Simulation summary

| compound | system | functional | remark | result |
|---|---|---|---|---|
| CuCl adsorbed on Al-terminated θ-CuAl2(001) precovered with 8.2 Cl per nm² | 1.46 nm² cell | optB88-vdW//rev-vdW-DF2 | the same calculation in rev-vdW-DF2 missed its lab check on clean surfaces; the surface itself rearranges; an adsorbed state may be short-lived; it may split as it lands | E_ads (negative if bound) -1.74 eV; shift in adsorption energy vs. the clean surface (positive if weaker) 1.60 eV |
| iPrOH adsorbed on bare Si(100), with buckled dimers (p(2×2)) | coverage 0.85 per nm², intact | r2SCAN+rVV10 | this method missed its lab check | adsorption energy E_ads (negative = exothermic) -1.41 eV |
| trifluoroacetylacetone (enol) adsorbed on Si0.5Ge0.5(100)-(2×1), with one H on each dimer atom | molecular adsorption, coverage 0.82 nm⁻² | rev-vdW-DF2//r2SCAN+rVV10 | not checked against measurements; one random arrangement of the alloy; at best metastable, as a reacted form is lower in r2SCAN+rVV10 | adsorption energy E_ads (negative = exothermic) -0.34 eV |
| NO adsorbed on CoAl(110) exposing both Al and Co atoms | - | RPBE//rev-vdW-DF2 | the same calculation in rev-vdW-DF2 missed its lab check | E_ads (negative if bound) -2.07 eV; formation energy relative to NH3(g), H2O(g) and H2(g) 2.03 eV |